compound; symmetry; theory; heat of formation [eV/atom]
tetragonal CuIn₃P₂S₂; #115; r²SCAN; -0.49
hexagonal LaAuO₂ (lanthanum gold oxide); #194; r²SCAN; -2.37
tetragonal NaGd₄S₅ (sodium gadolinium sulfide); #87; r²SCAN; -2.21
cubic Fe₁₅Co intermetallic; #221; r²SCAN; -0.03